| formula | method | remark | activation energy Ea (reference: reactants adsorbed separately) [eV] |
|---|---|---|---|
| c-[CCHCH(O)CH₂CH₂CH]* + O* → c-[CCCH₂CH₂CH(O)CH]* + OH* on Ru(0001) | r2SCAN+rVV10//rev-vdW-DF2 | the same calculation in rev-vdW-DF2 missed its lab check | 1.49 |
| step in which adsorbed BH₃ and adsorbed F react to give adsorbed BH₂ and adsorbed HF on Mo(111) | r2SCAN+rVV10//rev-vdW-DF2 | the same calculation in rev-vdW-DF2 missed its lab check | 1.40 |